When a boron dopant on a gallium site (B_Ga) in wurtzite gallium nitride (charge 0, C3v symmetry) is calculated with r²SCAN, the average distance between the defect B atom and 4 neighboring N atoms is 1.667 angstrom and the net integrated spin magnetization is 0 Bohr magnetons.